Compound	Space group	Method	Result
Ca6IrPt	P-31c	r²SCAN	computed SOC-corrected band gap 0.00 eV
CaScNi2As2	P63/mmc	r²SCAN	σ_abs/V for a small spherical nanoparticle in water at λ = 400–700 nm 14 μm²/μm³; σ_abs/V for a small spherical nanoparticle in water at λ = 700–1350 nm 6.7 μm²/μm³
CsHg3F9	P6/mmm	r²SCAN	total DOS at the Fermi energy calculated with SOC 0.31 per eV per atom
C7H7BrN2O	P-1	r²SCAN+rVV10 shifted to the HSE06 gap	n∞ 1.82; electronic part of the relative permittivity (εel) 3.31; index of refraction at 589 nm 1.87; zero-frequency electronic birefringence Δn(0) 0.372; birefringence (λ = 589 nm) 0.414; V-number 18
Pb3Zn3V2TeO14	P321	r²SCAN shifted to the HSE06 gap	direct optical absorption onset E_onset at 1 μm⁻¹ 4.78 eV; computed excess of the optical onset over the energy gap 0.47 eV; direct optical absorption onset E_onset at 10 μm⁻¹ 4.85 eV; optical absorption coefficient for vertical transitions at a wavelength of 589 nm 0.00 per μm; limiting efficiency of a 0.5-micrometre-thick solar cell based on the direct absorption spectrum 0.0 %
Zn2Ga2Al3	P-1	r²SCAN	imaginary part of the interband dielectric function at 3 eV 9.8; imaginary part of the interband dielectric function at 5 eV 2.2
AgGa(SeO4)2	P-3	r²SCAN shifted to the HSE06 gap	n∞ 1.82; electronic part of the relative permittivity (εel) 3.30; index of refraction at 589 nm 1.84; zero-frequency electronic birefringence Δn(0) 0.001; birefringence (λ = 589 nm) 0.000; V-number 46
Zn2Ga5Al2	P-1	r²SCAN	average QTAIM atomic volume of Zn 17.0 Å^3; average QTAIM atomic volume of Ga 19.3 Å^3; average QTAIM atomic volume of Al 13.2 Å^3
C3H14F5N	P-1	r²SCAN+rVV10	effective mass of electrons at an angle of 20° to [11−1] 0.72 mₑ; effective mass of electrons at an angle of 16° to [1−10] 0.80 mₑ; effective mass of electrons at an angle of 12° to [011] 0.91 mₑ
Pd4Cu3Si	I4/mmm	r²SCAN	plasma frequency 5.59 eV; root-mean-square Fermi velocity 7.35 ×10⁵ m/s; figure of merit ρ0λ 12.1 ×10⁻¹⁶ Ω m²; ħω_p,min 5.12 eV; maximum plasma frequency 5.82 eV; electrical resistivity times electron mean free path (ρ·λ) for transport along the best axis 10.7 ×10⁻¹⁶ Ω m²
PdAu4Al	Amm2	r²SCAN	total DOS at the Fermi energy calculated with SOC 0.36 per eV per atom
VWIr6	P4/mmm	r²SCAN	plasma frequency 5.53 eV; root-mean-square Fermi velocity 5.92 ×10⁵ m/s; figure of merit ρ0λ 10.5 ×10⁻¹⁶ Ω m²; ħω_p,min 5.45 eV; maximum plasma frequency 5.58 eV; electrical resistivity times electron mean free path (ρ·λ) for transport along the best axis 10.3 ×10⁻¹⁶ Ω m²